With rVV10, we obtain for a neutral S vacancy (site 1 of 3) in TiZr₂S₆ (space group No. 164) (periodic cell with 36 atoms) (remark: doubtful: the moment doesn't fit the electron count, so bands are partly filled on this k-mesh) a net magnetic moment of the simulation cell (spin only) of 1.89 μB and a largest single-site spin moment (m_max) of 0.486 μB.
Calculations on a Sc-for-Nb substitution (site 2 of 3) in ZnIr₄Nb₅ (space group No. 123) (1 out of 20) with r²SCAN yield a substitution energy E_sub of -0.10 eV.
Calculations on the (110) surface plane of AgScLa₂ (space group No. 99) (10.0 Å thick film) with r²SCAN yield a mean NN distance of 3.037 Å, a film thickness measured between the outermost atomic centers of 7.876 Å and a closest atom–atom distance of 2.766 Å.
With vdW-DF2, we obtain for a neutral Na antisite on the In site in InBiNa₂Se₄ (space group No. 10) (pure-element reservoirs, 32-atom supercell) (remark: doubtful: it includes the strain energy of another functional's geometry) a formation enthalpy of 0.29 eV.
With PBEsol, we obtain for a Rh-for-Ge substitution in stannite ZnCu₂GeTe₄ (1 out of 5) a calculated gap between the highest occupied and lowest unoccupied levels of 0.000 eV.
Calculations on GaCdAsS (space group No. 160) with r²SCAN yield a lattice parameter a of 4.049 Å and a unit cell dimension c of 20.21 Å.
With LDA, we obtain for a Br-for-B substitution in yttrium hexaboride (space group No. 221) (1 out of 24) a density of states within about 0.4 eV of the Fermi energy of 0.124 states/eV per atom.
With PBEsol, we obtain for Pb substituting for Al (next to 6 Al, 2 Nb and 4 Ti) in Ti4NbAl5 (space group Cm) (1 in 15) a substitution energy E_sub of 1.34 eV.
With SOGGA11, we obtain for an O-for-N substitution (site 4 of 4) in VTi₅N₃ (space group No. 65) (1 out of 12) a substitution energy E_sub of -0.83 eV.
Calculations on C substituting for B (site 1 of 2) in Ta2CrB6 (space group P6/mmm) (1 in 24) with BEEF-vdW (remark: doubtful: it includes the strain energy of another functional's geometry) yield a substitution energy E_sub of 2.85 eV.
With r2SCAN+rVV10, we obtain for a Co-for-Ni substitution (site 2 of 4) in Ni₉Si₂Sb (space group No. 123) (11.1% Co-doped) a density of states within about 0.4 eV of the Fermi energy of 0.672 states/eV per atom.
Calculations on the (11-20) surface plane of magnesium hexafluorostannate (space group No. 148) (13.3 Å thick film) with HSE06 yield an electron affinity χ of 4.02 eV.
Calculations on a neutral N vacancy (site 3 of 3) in In₆N₅As (space group No. 8) (pure-element reservoirs, 36-atom supercell) with MS0 (remark: doubtful: it includes the strain energy of another functional's geometry) yield a formation enthalpy of 0.72 eV.
With HSE06, we obtain for a Cu-for-Zn substitution in Zn₂YBaGe₂ (space group No. 194) (1 out of 12) (remark: doubtful: it includes the strain energy of another functional's geometry) a substitution energy E_sub of -0.40 eV.
Calculations on V3Al2C (space group P4132) with PBEsol yield a Poisson's ratio from the Hill-averaged bulk and shear moduli of 0.235.
With PET-OMat-S (machine-learned potential), we obtain for the (001) surface plane of palladium phosphide sulfide (space group No. 198) (5.8 Å thick film) a surface formation energy of 0.35 J/m².
Calculations on a neutral S vacancy (site 1 of 4) in MoNbZr₂S₈ (space group No. 44) (pure-element reservoirs, 24-atom supercell) with r2SCAN+SOC (remark: doubtful: it includes the strain energy of another functional's geometry) yield a formation enthalpy of 2.75 eV.
With HSE06, we obtain for a neutral O vacancy (4-fold site) in FeBaS₂O₈ (space group No. 147) (periodic cell with 36 atoms) a calculated gap between the highest occupied and lowest unoccupied levels of 4.087 eV, a net magnetic moment of the simulation cell (spin only) of 12 μB and a largest single-site spin moment (m_max) of 3.591 μB.
Calculations on a Pd-for-Ru substitution in Ru₂SrP₂ (space group No. 139) (1 out of 10) with r2SCAN+rVV10 yield a density of states within about 0.4 eV of the Fermi energy of 0.314 states/eV per atom.
Calculations on a Ta-for-Ti substitution (next to 4 Cu and 4 Ru) in CuRu₃Ti₄ (space group No. 47) (1 out of 16) with BEEF-vdW yield a density of states within about 0.4 eV of the Fermi energy of 0.601 states/eV per atom.
Calculations on the (001) surface plane of CuHf₂Si₄ (space group No. 63) (5.5 Å thick film) with HSE06 (remark: doubtful: it includes the strain energy of another functional's geometry) yield a surface formation energy of 2.02 J/m².
Calculations on the (100) surface plane of CuIr₈ (space group No. 139) (8.1 Å thick film) with r2SCAN+SOC yield a calculated Eg of 0.00 eV.
With HSE06, we obtain for the (100) surface of In2Ga2AlAs5 (space group I-4m2) (6.2 Å film) a calculated lowest direct bandgap of 1.334 eV.
With PBEsol, we obtain for a vanadium-for-Cr substitution in Cr₂GaRbO₈ (space group No. 12) (1 out of 6) a calculated gap between the highest occupied and lowest unoccupied levels of 0.122 eV.
Calculations on a Cd-for-Al substitution in AlZn₂Te₄ (space group No. 111) (1 out of 4) with SCAN+rVV10 yield a density of states within about 0.4 eV of the Fermi energy of 0.585 states/eV per atom.
With SevenNet-l3i5 (machine-learned potential), we obtain for a neutral I interstitial in SrI₄ (space group No. 2) (30-atom simulation cell, I-rich chemical potentials) a formation enthalpy of 0.34 eV.
With MACE-MPA-0+D3(BJ) (machine-learned potential), we obtain for CsSrBi (space group P4/nmm) a V/N of 46.9 Å³/atom.
With PBEsol, we obtain for the (11-20) surface plane of V₂CS (space group No. 166) (6.1 Å thick film) a surface formation energy of 2.30 J/m².
With r²SCAN, we obtain for Pb₂MgSSe₂ (space group No. 44) a calculated Eg of 0.83 eV.
With r2SCAN+D3(BJ)-ATM+SOC, we obtain for TeS (space group No. 5) (remark: doubtful: the cell and its end members may not have kept one structure) a mixing enthalpy (reference states: S and Te, both in space group P3221) of 26.22 meV atom⁻¹.
Calculations on CrCdTlCl₆ (space group No. 149) with PBEsol yield a CBM effective mass of 1.38 m_0.
Calculations on an In-for-Pd substitution (site 2 of 4) in Zn₂Pd₉Hf (space group No. 123) (1 out of 36) with r²SCAN yield a density of states within about 0.4 eV of the Fermi energy of 0.671 states/eV per atom.